Relaxed structures from a DFT study of the gas-phase abstraction Rh(EtCp)(chd) + CH3 → Rh(cyclo[CH2CHCHCHCHCH])(EtCp) + CH4; chd: 1,3-cyclohexadiene

They can include metastable forms and fragments. Learned potentials proposed many of the starting structures.

The reactants' complex (14 C, 20 H and 1 Rh atoms, doublet), relaxed in ωB97X-D3(BJ):
35
pbc="F F F"
Rh 0.811 0.667 0.328
C 0.34 -2.946 1.475
H -0.306 -3.724 1.911
H -0.16 -2.536 0.584
H 1.269 -3.436 1.143
C 0.625 -1.839 2.487
H 1.149 -2.265 3.362
H -0.324 -1.427 2.868
C 1.449 -0.705 1.937
C 2.402 -0.757 0.881
H 2.639 -1.632 0.278
C 3.011 0.54 0.746
H 3.788 0.805 0.029
C 2.455 1.394 1.735
H 2.706 2.441 1.898
C 1.46 0.65 2.436
H 0.845 1.017 3.259
C 0.169 1.652 -1.4
H 0.786 2.423 -1.866
C -0.707 1.947 -0.306
H -0.797 2.956 0.103
C -1.294 0.781 0.292
H -1.8 0.94 1.252
C -1.884 -0.32 -0.574
H -2.875 -0.01 -0.951
H -2.058 -1.209 0.053
C -0.931 -0.649 -1.734
H -0.598 -1.697 -1.68
H -1.437 -0.532 -2.709
C 0.293 0.252 -1.68
H 1.108 -0.03 -2.357
C -3.034 1.817 -3.45
H -2.498 2.109 -2.545
H -2.487 1.669 -4.383
H -4.114 1.655 -3.42
